First-principles data

- indium gallium oxide (amorphous, 2 In per 1 Ga), In atom (bonded to 5 O at 2.06 to 2.42 Å), defect-free, quenched sample 5: LAK on r²SCAN geometries (remark: such values missed their lab check, which had only other elements; a learned potential made the glass) ¹¹⁵In quadrupolar coupling constant C_Q 258 MHz
- indium zinc oxide (amorphous, 5 In per 1 Zn), In atom (bonded to 6 O; 3.62 Å from the defect) at an O vacancy with one H 2.1 Å away (charge -1; as H on metal; the missing O was bonded to 3 In; the metals nearest to the vacant site are In at 1.7 Å, In at 1.8 Å, In at 2.2 Å, In at 3.6 Å and In at 3.9 Å): HSE06 on r²SCAN geometries (remark: such values missed their lab check, which had only other elements; a learned potential made the glass; the structure isn't a minimum in HSE06; metals trap two of the electrons, and in HSE06 such forms are almost never as stable as charge +1; the sign means little, as η is near 1) ¹¹⁵In quadrupolar coupling constant C_Q -232 MHz